Simulation summary

With rev-vdW-DF2, we obtain for SiH3SiH2SiH2 on Si-terminated TaSi2(10-12) with 7.9 preadsorbed CH3 per nm² (supercell area of 1.53 nm²) (remark: the surface itself rearranges; the layer rearranges into a higher form than its reference, and a lower one may exist; the layer has a lower arrangement that the search missed) a net adsorbate charge (Bader partitioning of the electron density) of -0.33 e, a work function shift upon adsorption of -0.03 eV and a top harmonic vibrational frequency of the adsorbed species of 2156 cm-1.
Calculations on N-on-O substitutional defect near the amorphous SiO2/amorphous InGaZnO4 heterointerface (within a-SiO2, 5.5 Å beyond interface 1, first shell of 2 Si) with HSE06 (remark: one site in one model; includes a wider rearrangement of the stack; not converged with the cell's size; an unsure charge correction; this method missed its lab check; includes rebonding) yield an ε_vert(+3→+2) − E_VBM(a-InGaZnO4) of 3.02 eV, a reorganisation energy released in charge state +2 after vertical charge transition from +3 of 1.93 eV and a configuration coordinate displacement ΔQ for the +3/+2 transition of 12.6 amu^½ Å.
Calculations on the reaction Si2H6* → 2 SiH3* on Ru(0001) precovered with 2.5 acac per nm² (1.59 nm² cell, acac: acetylacetonate) with harmonic transition-state theory on RPBE//rev-vdW-DF2 (remark: any barrier to entering the layer is left out) yield a log10 of the reactive sticking probability at 300 °C, assuming no blocking by the layer of 0.0.
With HSE06 on r2SCAN+rVV10 geometries, we obtain for wurtzite AlN with Be on 25% of the cation sites and Hf on 25% of the cation sites (stress-free, one quasi-random Al24Be12Hf12N48 cell, lowest unconstrained path found for polarization reversal in 48 formula units) a calculated band gap Eg (at the transition state) of 3.2 eV.
With r2SCAN+rVV10//rev-vdW-DF2, we obtain for the loss of one Cl atom from adsorbed AlH(CH3)Cl to the Al/Ru-terminated RuAl(110) surface, leaving AlH(CH3)* and Cl* (remark: the same calculation in rev-vdW-DF2 missed its lab check; the slab's lower magnetic state isn't used) a reaction barrier measured from the adsorbed reactant of 0.08 eV and an Ea,app (from the gas-phase reactant) of -3.20 eV.
Calculations on a single Mg adatom at a close-packed step of Ta(110) with RPBE (remark: the same calculation in r2SCAN+rVV10 missed its lab check on barriers) yield an Ed on the upper terrace (hop mechanism) of 0.114 eV, an Ea for hopping along the step foot of 0.137 eV, a step-descent barrier by hopping, from the upper step edge of 0.471 eV and an ESB for a descending hop (descent transition state relative to terrace transition state) of 0.437 eV.
Calculations on the F–vacancy pair moving on the O sublattice in rocksalt magnesium oxide (path: the lowest for long-range travel, charge +3) with HSE06 (remark: the pair may not be bound; not checked against measurements) yield an activation energy for migration of 1.56 eV, a migration volume ΔVm = ∂Em/∂P of 5.8 Å^3, a minimum ∂Em/∂ε_biax over orientations, (001) plane, tensile strain positive of -88 meV/%, a rate of change of the diffusion barrier with equibiaxial tensile strain in the (001) plane, highest value over orientations of -72 meV/%, a lower limit over orientations of the slope of hopping barrier versus tensile strain, uniaxial loading along [110] of -114 meV/% and a maximum strain derivative of the migration barrier over orientations, uniaxial stress along [110] (tensile strain positive) of 45 meV/%.
Calculations on gaseous B(OiPr)2 (name: diisopropoxoboron) with binary-encounter-Bethe (BEB) theory on G0W0 levels//ωB97X-D3(BJ) (remark: not checked against measurements) yield an electron impact energy at maximum σ_ion of 78 eV.